{"formula": "ScPtAgIn", "case": "(110) slab, ≈12 Å thick, Ag → Au substitution at the outermost Ag sites", "xc": "PBEsol", "remark": "doubtful", "near-Fermi-level density of states (DOS, window half-width ≈ 0.2 eV) [states/eV per atom]": 0.512}
{"formula": "Sc4GaC2Bi", "sg": "P-6m2, No. 187", "case": "neutral vacant Sc site (site 1 of 2), 32-atom cell, chemical potentials of the pure elements", "xc": "HSE06", "remark": "doubtful: it includes the strain energy of another functional's geometry", "E_f [eV]": 5.24}